Compound & System & Method & Remark & Result \\
\hline
C$_2$H$_6$ on the (0001) face of β-Si$_3$N$_4$ with surface densities of 6.0 nm⁻² F and 6.0 nm⁻² NH & molecular adsorption, coverage 0.67 nm⁻² & r2SCAN+rVV10 & - & Q$_{Bader}$(adsorbate), net 0.02 e; E$_{vac}$(after adsorption) − E$_{vac}$(before adsorption) -0.08 eV \\
adsorbed SiCl$_2$ on amorphous Al$_2$O$_3$ at an OH coverage of 7.2 groups per nm² & molecular adsorption, coverage 0.90 nm⁻² & r2SCAN+rVV10 & one small patch, and a learned potential made the glass; the surface is metastable, as it has a lower form; at best metastable, as a reacted form is lower in r2SCAN+rVV10; a bond of the surface opens & Q$_{Bader}$(adsorbate), net 0.04 e; E$_{vac}$(after adsorption) − E$_{vac}$(before adsorption) 0.78 eV \\
Hf(MeCp)2Me(OMe) adsorbed on Si(100)-(2×1), with one Cl on each dimer atom & molecular adsorption, coverage 0.42 nm⁻² & r2SCAN+rVV10 & at best metastable, as a reacted form is lower in r2SCAN+rVV10 & Q$_{Bader}$(adsorbate), net 0.02 e; E$_{vac}$(after adsorption) − E$_{vac}$(before adsorption) -0.19 eV \\
cyclic surface species [C(CH$_2$CH$_3$)(Si)CHCHCHCH] on the Si termination of CoSi$_2$(111) & - & rev-vdW-DF2 & - & adsorbate net charge from Bader charge analysis 0.31 e; work-function difference between the surface with and without the adsorbate, one adsorbate per 1.12 nm² -0.73 eV; largest harmonic frequency of the adsorbed species 3130 1/cm \\
C$_2$H$_2$ adsorbed at the bare (100) facet of TiN & molecular adsorption, coverage 0.86 nm⁻² & r2SCAN+rVV10 & some Bader basins are ill defined & Q$_{Bader}$(adsorbate), net -0.98 e \\
BH adsorbed on Mo(110) & - & rev-vdW-DF2 & - & adsorbate net charge from Bader charge analysis -0.70 e; work-function difference between the surface with and without the adsorbate, one adsorbate per 1.12 nm² 0.05 eV; largest harmonic frequency of the adsorbed species 2164 1/cm \\
CH3NH adsorbed on Al/Ni-terminated NiAl(110) & - & rev-vdW-DF2 & - & adsorbate net charge from Bader charge analysis -0.66 e; work-function difference between the surface with and without the adsorbate, one adsorbate per 0.94 nm² -0.53 eV; largest harmonic frequency of the adsorbed species 3340 1/cm \\
CH$_2$OH/PtSi(011), Si-terminated, axes b < a < c & - & rev-vdW-DF2 & - & adsorbate net charge from Bader charge analysis -0.56 e; work-function difference between the surface with and without the adsorbate, one adsorbate per 1.58 nm² 0.01 eV; largest harmonic frequency of the adsorbed species 3563 1/cm \\
acetic acid on clean Cu(111) & molecular adsorption, coverage 1.14 nm⁻² & r2SCAN+rVV10 & - & Q$_{Bader}$(adsorbate), net -0.04 e; ΔΦ -1.09 eV \\
Al(CH3CH(CH2)CH3) adsorbed on Al-terminated RuAl(100) & - & rev-vdW-DF2 & - & adsorbate net charge from Bader charge analysis -0.57 e; work-function difference between the surface with and without the adsorbate, one adsorbate per 1.07 nm² 0.22 eV; largest harmonic frequency of the adsorbed species 2995 1/cm \\
Ir(MeCp) adsorbed on Ir(111) & - & rev-vdW-DF2 & - & adsorbate net charge from Bader charge analysis 0.30 e; work-function difference between the surface with and without the adsorbate, one adsorbate per 1.03 nm² -1.41 eV; largest harmonic frequency of the adsorbed species 3157 1/cm \\
InMe3 adsorbed on bare anatase TiO2(101) & molecular adsorption, coverage 0.86 nm⁻² & r2SCAN+rVV10 & - & Q$_{Bader}$(adsorbate), net 0.04 e; E$_{vac}$(after adsorption) − E$_{vac}$(before adsorption) -0.06 eV \\
N$_2$H$_4$ adsorbed on the clean p(2×2) Si$_{0.5}$Ge$_{0.5}$(100) surface with buckled dimers & molecular adsorption, coverage 0.82 nm⁻² & r2SCAN+rVV10 & one random arrangement of the alloy & Q$_{Bader}$(adsorbate), net -0.02 e; E$_{vac}$(after adsorption) − E$_{vac}$(before adsorption) -0.45 eV \\
atomic O adsorbed on aminated monoclinic HfO2(001), with 3.8 bridging NH2 and 3.8 bridging OH per nm² & adsorbate surface density 0.95 × 10¹⁸ m⁻² & r2SCAN+rVV10 & the surface is metastable, as it has a lower form; at best metastable, as a reacted form is lower in r2SCAN+rVV10; a bond of the surface opens & Q$_{Bader}$(adsorbate), net -0.74 e; E$_{vac}$(after adsorption) − E$_{vac}$(before adsorption) 0.19 eV; absolute net spin population of the adsorbate from Hirshfeld analysis 0.00 Bohr magnetons \\
H2Se adsorbed on amorphous SiO2 with 4.1 OH per nm² & coverage 0.69 per nm², intact & r2SCAN+rVV10 & one small patch, and a learned potential made the glass; the surface is metastable, as it has a lower form & Q$_{Bader}$(adsorbate), net 0.07 e; E$_{vac}$(after adsorption) − E$_{vac}$(before adsorption) 0.07 eV \\
SiH3SiH2 adsorbed on Si-terminated tetragonal MoSi2(112) precovered with 12.1 O per nm² & 1.24 nm² cell & rev-vdW-DF2 & the surface itself rearranges; the layer has a lower arrangement that the search missed; may include a further rebuilding of the surface & adsorbate net charge from Bader charge analysis 0.05 e; Δφ on adsorption -0.46 eV; largest harmonic frequency of the adsorbed species 2195 1/cm \\
clean p(2×2) Ge(100) with tilted (buckled) surface dimers and adsorbed H$_2$ & molecular adsorption, coverage 0.78 nm⁻² & r2SCAN+rVV10 & - & Q$_{Bader}$(adsorbate), net 0.00 e; E$_{vac}$(after adsorption) − E$_{vac}$(before adsorption) -0.05 eV \\
Mo(NH$_2$)F$_5$(ads) on β-Mo$_2$N(001) (Mo/N-term.) & - & rev-vdW-DF2 & - & adsorbate net charge from Bader charge analysis -1.46 e; work-function difference between the surface with and without the adsorbate, one adsorbate per 1.08 nm² 1.10 eV; largest harmonic frequency of the adsorbed species 3388 1/cm \\
SiMe3(NMe2) adsorbed on bare InP(110) & molecular adsorption, coverage 0.68 nm⁻² & r2SCAN+rVV10 & - & Q$_{Bader}$(adsorbate), net 0.06 e; E$_{vac}$(after adsorption) − E$_{vac}$(before adsorption) -0.86 eV \\
RuCl2(CO)2(ads) on N-precovered Ru(0001) with an N areal density of 5.9 × 10^14 cm⁻² & periodic surface cell of 1.02 square nanometres & rev-vdW-DF2 & - & adsorbate net charge from Bader charge analysis -0.12 e; Δφ on adsorption 0.07 eV; largest harmonic frequency of the adsorbed species 2037 1/cm \\
TiCl$_4$ adsorbed on AlN(10$\bar{1}$0) with one OH on each top Al and one H on each top N & molecular adsorption, coverage 1.08 nm⁻² & r2SCAN+rVV10 & the surface is metastable, as it has a lower form & Q$_{Bader}$(adsorbate), net -0.15 e; E$_{vac}$(after adsorption) − E$_{vac}$(before adsorption) 1.25 eV \\
CF3C(O)CC(CF3)O adsorbed on Rh(211) & - & rev-vdW-DF2 & - & adsorbate net charge from Bader charge analysis -1.32 e; work-function difference between the surface with and without the adsorbate, one adsorbate per 1.78 nm² 0.37 eV; largest harmonic frequency of the adsorbed species 1317 1/cm \\
adsorbed SiCl$_4$ on a-Si$_2$N$_2$O with coverages of 1.7 nm⁻² NH$_2$, 3.4 nm⁻² OH and 3.4 nm⁻² NH & molecular adsorption, coverage 0.85 nm⁻² & r2SCAN+rVV10 & one small patch, and a learned potential made the glass; the surface is metastable, as it has a lower form & Q$_{Bader}$(adsorbate), net 0.00 e; E$_{vac}$(after adsorption) − E$_{vac}$(before adsorption) 0.06 eV \\
SiCl4 adsorbed on bare Ni(100) & coverage 1.04 per nm², intact & r2SCAN+rVV10 & at best metastable, as a reacted form is lower in r2SCAN+rVV10 & Q$_{Bader}$(adsorbate), net -0.05 e; ΔΦ -0.96 eV; absolute net spin population of the adsorbate from Hirshfeld analysis 0.03 Bohr magnetons \\